First-principles data

hydrogen interstitial close to the amorphous Al2O3/amorphous SiO2 interface, 4.9 Å into the amorphous Al2O3 from interface 2, bonded to 1 O at charge +1, bonded to 2 Al at charge -1; r²SCAN (remark: one site in one model; includes a wider rearrangement of the stack; the H stays a proton, with its electrons on the stack's own atoms; not converged with the cell's size; the same calculation in HSE06 missed its lab check); effective U for charge state 0 -3.19 eV
the gas-phase dissociation GeFCl → GeCl + F; ωB97M-V//ωB97X-D3(BJ) (remark: not checked against measurements); energy required to break the bond at T = 0 K 5.43 eV
the reactant complex of the gas-phase reaction Si(CH3)2(N(CH3)2)2 + Si(OH)2(OSiH3)2 → Si(CH3)2(N(CH3)2)(OSi(OH)(OSiH3)2) + HN(CH3)2, singlet; second reactant: a molecular model of a geminal silanol; surface modeled: silica; ωB97X-D3(BJ); H–N distance (bond formed in the reaction) 1.83 angstrom; Mayer bond order of the new H–N bond made by the reaction 0.09
gaseous Sb(OH)2, name: dihydroxoantimony; binary-encounter-Bethe (BEB) theory on Hartree-Fock orbitals with an ωB97M-V threshold (remark: not checked against measurements); Maxwellian EII rate coefficient at kT_e = 2 eV 3.8e-16 m³/s; Maxwellian EII rate coefficient at kT_e = 3 eV 2.3e-15 m³/s; Maxwellian EII rate coefficient at kT_e = 5 eV 1.2e-14 m³/s; Maxwellian EII rate coefficient at kT_e = 10 eV 5.5e-14 m³/s
CH2C(C)C(CHC)CHCHCC* → CCHCCHCHCC* + CH2CC* on Ru(10-11); r2SCAN+rVV10//rev-vdW-DF2 (remark: the same calculation in rev-vdW-DF2 missed its lab check); reaction barrier measured from the adsorbed reactant 0.68 eV
reaction cyclo[C(CCH2)CCHCHCH]* → cyclo[CCCHCHCH]* + CH2C* on Ru/Si-terminated CsCl-type RuSi(110); rev-vdW-DF2 (remark: not checked against measurements); ΔEr (each adsorbed species calculated separately) 0.99 eV
bond scission in SiBr3I* yielding SiBr2I* + Br* on hexagonal MoSi2(10-11) terminated by Si atoms; harmonic transition-state theory on optB88-vdW//rev-vdW-DF2 (remark: the same calculation in rev-vdW-DF2 missed its lab check on barriers; the surface itself rearranges); lg(k_fwd/s⁻¹) at 200 °C 7.7; lg(k_fwd/s⁻¹) at 300 °C 8.6; lg(k_fwd/s⁻¹) at 400 °C 9.3; log10 of the reverse rate constant in s⁻¹ at 300 °C, per site at unit coverages -2.1; log10 of the reactive sticking probability at 300 °C -2.7
clean Co(0001), C atom (in C3H9Si; bonded to 3 H and Si; one of 3 alike) of reacted SiHMe3 (split into C3H9Si (on Co) and H (on Co)), coverage 1.19 per nm²; r2SCAN+rVV10 (remark: other products may be lower); length of the shortest carbon–hydrogen bond 1.09 angstrom; maximum C–H bond length 1.10 angstrom; interatomic distance between bonded C and Si atoms 1.90 angstrom; vertical position with respect to the top non-H surface atom prior to adsorption 3.0 angstrom
gaseous Te(NMe2)2⁺, doublet, cation of: bis(dimethylamido)tellurium; ωB97X-D3(BJ); min. Te-N distance (centre to ligand) 1.919 angstrom; longest Te–N distance from the central atom to a ligand 1.984 angstrom; θ(N–Te–N) 101 °
4H-SiC(0001) with 1 ML of OH (one atop each surface Si), reaction O-H* + Ru(EtCp)2 → O-Ru(EtCp)* + EtCpH (Ru(EtCp)2 = bis(ethylcyclopentadienyl)ruthenium), 0.98 nm² cell; rev-vdW-DF2//r2SCAN+rVV10 (remark: not checked against measurements; on the hexagonally stacked one of this polytype's two terraces; the gaseous product is hardly bound there); adsorbed-product state energy with respect to the isolated reactants 1.95 eV
aqueous complexation of [Sb(OH)3] by C2H8O7P2 to produce [Sb(C2H6O7P2)(OH)(H2O)2], ligand, in any protonation state: 1-hydroxyethane-1,1-diphosphonate; ωB97M-V/SMD//B3LYP-D4 with 12 explicit outer waters (remark: not checked against measurements, and ωB97M-V/SMD's mean absolute error on binding constants is 1.8 log units); log10 equilibrium constant (25 °C) 6.7; standard-state reaction Gibbs free energy (25 °C) -38.5 kJ/mol
TiHN* decomposition to TiH* + N* on the mixed N–Ti termination of TiN(100); r2SCAN+rVV10//rev-vdW-DF2 (remark: the same calculation in rev-vdW-DF2 missed its lab check; the saddle has no imaginary mode on a rigid slab); reaction barrier measured from the adsorbed reactant 3.26 eV